{"formula": "KRhTe2", "sg": "R-3m", "case": "Pt substituting for Rh, 1 in 7", "xc": "hybrid DFT (HSE06)", "remark": "doubtful: it includes the strain energy of another functional's geometry", "energy of substitution [eV]": 1.10}
{"formula": "Ta₂Ni₃", "sg": "P4/nmm", "case": "Nb_Ta center (10-fold site), 1 in 16", "xc": "BEEF-vdW", "remark": "doubtful: it includes the strain energy of another functional's geometry", "energy of substitution [eV]": 0.21}